Simulation summary

At the HSE06 level, a Mn-for-Hf substitution in ordered Hf0.5Zr0.5O2 [Pc] (polar orthorhombic phase, Hf and Zr in alternate (001) planes, charge -2, spin 5/2, about C1 symmetry, nucleus: Hf with 7 O at 2.05 to 2.28 Å, 3.69 Å from the atom with the most spin) (remark: hardly checked against measurements for such a metal; the isotropic part lacks core polarization) shows a principal component of A(¹⁷⁷Hf) with the smallest absolute value of 0.58 MHz, a ¹⁷⁷Hf HFC principal value Aii (second largest in magnitude) of 0.66 MHz and a hafnium-177 hyperfine interaction tensor eigenvalue farthest from zero of 0.89 MHz. At the r2SCAN on r2SCAN+rVV10 geometries level, a Si atom (bonded to H and 3 N) of intact adsorbed SiH(NMe2)3 on pristine C54 TiSi2(001) (0.64 nm⁻² coverage) (remark: the thin slab distorts; the surface is metastable, as it has a lower form; the hole is probably overscreened in this small cell) shows a final-state Bader charge of Si, including the core-hole charge of 2.73 e and a core-hole-induced increase in the adsorbate's Bader electron count (overestimates CT) of 0.35. According to HISS, O on N's site next to a vacancy of N in β-Si3N4 [P63/m] (on the N site with 3 Si neighbours at a mean 1.73 Å and the N site with 3 Si neighbours at a mean 1.74 Å, net spin 0 μB at charge 0 and 1 μB at charge -1, in a metastable form at charge -1) (remark: such values missed their lab check) has a photoluminescence linewidth at 0 K for recombination of a valence-band hole with the defect in charge state -1 of 0.61 eV. According to r2SCAN on r2SCAN+rVV10 geometries, an F atom (in F5W; bonded to W; F-W 1.87 Å) of the adsorbed product of the step WF6 → WF5* + F* on bare Pt(111) (coverage 0.94 per nm²) (remark: the program warned about the relaxation's electronic state; the product may have lower forms) has an atoms-in-molecules (AIM) charge on F in the ground state of -0.56 e. According to HSE06, an adatom of Pd on free-standing monolayer 1T-ZrSe2 (remark: the carrier is lower when delocalised; one charge is never the lowest in HSE06 (negative U); such values missed their lab check) has a (+2/+1) level relative to the valence band maximum of -0.27 eV, a (+2/+1) level's depth below the conduction band minimum of 1.47 eV and a vacuum-referenced (+2/+1) charge transition level of -6.44 eV. According to ωB97M-V//ωB97X-D3(BJ), the gas-phase dissociation Ni(OH)(iPr-amd) → Ni(iPr-amd) + OH (iPr-amd: N,N'-diisopropylacetamidinato) (remark: not checked against measurements) has a bond strength (BDE, 0 K) of 3.87 eV. According to RPBE//rev-vdW-DF2, the reaction AlH(CH3)2* → AlH(CH3)* + CH3* on Al-terminated γ-TiAl(110) precovered with 7.3 I per nm² (surface cell area 1.37 nm²) (remark: the surface itself rearranges; an adsorbed state may be short-lived; the layer rearranges into a lower form than its reference; the layer has a lower arrangement that the search missed; the barrier may be too high, as the path starts above the reactants' lowest state; counts from the reactant's rearranged layer; the top may be too high, as its layer is in a higher form than the reactant's; the search may have missed a lower arrangement of the layer; may include a further rebuilding of the surface; no saddle was found on the path) has an energy of the highest point on the proposed reaction path with respect to the isolated adsorbed products of 0.78 eV. According to r2SCAN on HSE06 geometries, a complex of the P vacancy and a C-for-P substitution in ZB InP (charge +1, spin 1/2, about Cs symmetry, nucleus: P with 4 In at 2.54 to 2.59 Å, 2.54 Å from the atom with the most spin, mean of 2 alike) (remark: this charge is never the stable one; the isotropic part lacks core polarization) has an isotropic hfcc a(³¹P) of 28.6 MHz and a ³¹P anisotropic hyperfine coupling constant b (A∥ = a + 2b) of 9.16 MHz. According to DD-PBE0 on HSE06 geometries, Ga on Si's site next to a vacancy of C in 4H-SiC [P63mc] (4H polytype, charge 0, spin 1/2, on the hexagonal site of Si and the quasi-cubic site of C, about Cs symmetry, nucleus: Si with 4 C at 1.88 to 1.89 Å, 3.03 Å from the atom with the most spin, mean of 2 alike) (remark: the isotropic part lacks core polarization) has a ²⁹Si a_iso of -23.2 MHz and an anisotropic HF interaction constant b for ²⁹Si (defined by A∥ = a + 2b) of -2.83 MHz. According to PBEsol ΔSCF on r2SCAN+rVV10 geometries, a surface Pd atom (bonded to H and 9 Pd; level with the adsorbate-free surface's top heavy atom; one of 3 alike) beside the adsorbed product of the step SiH4 → SiH3* + H* on bare Pd(111) surface (0.95 nm⁻² coverage) (remark: its lab check passed, but had no case like this; the product may have lower forms) has a Pd 3d5/2 core-level binding energy relative to EF (calibrated against one experimental peak) of 334.97 eV and a ΔBE(Pd 3d5/2) vs. the substrate peak of -0.11 eV. At the HSE06-D3(BJ)//r2SCAN+rVV10 level, the etch step *GeF2 + *O + HF(g) + HF(g) → *GeF2-F + *O-H + HF(g) (HF splitting its H-F bond over GeF2 and O, with a second HF as the proton's relay) on rutile-type GeO2(110) bearing 5.6 terminal F/nm² and 5.6 bridging F/nm² after fluorination (site Ge initially bonded to O at 1.84, 1.84, 1.86, 1.86 Å and F at 1.92, 1.92 Å, 1.07 nm² cell) (remark: sensitive to the slab's thickness) shows a calculated band gap of the thin slab before the reaction step, including surface states of 4.05 eV, a HOMO level of the slab before the etch step (E_vac = 0) of -10.79 eV, a position of the slab's lowest empty level prior to reaction, with the vacuum level set to zero of -6.74 eV and a calculated thin-slab band gap including surface states at the transition state of 4.11 eV. At the harmonic transition-state theory on optB88-vdW//rev-vdW-DF2 level, the elementary step Mo(NH2)I4* → Mo(HI)(NH)I3* on β-Mo2N(001) with Mo/N termination (remark: the same calculation in rev-vdW-DF2 missed its lab check on barriers; close to its periodic image, so may depend on the cell's size; only an estimate, as no saddle converged) shows a log10 of the forward rate coefficient in s⁻¹ at 200 °C of -2.8, a log10 of the forward rate coefficient in s⁻¹ at 300 °C of 0.3 and a log10 of the forward rate coefficient in s⁻¹ at 400 °C of 2.5.